Computed values

the gas-phase proton-transfer reaction MoCl2F2 + HF → MoClF3 + HCl was studied in transition-state theory with Eckart tunneling on ωB97M-V//ωB97X-D3(BJ) (remark: this method missed its lab check on rates), where its log10(k∞/k_coll) at 100 °C equals -9.5, its log10(k∞/k_coll) at 200 °C equals -8.4, its log10(k∞/k_coll) at 300 °C equals -7.6 and its log10(k∞/k_coll) at 400 °C equals -7.0.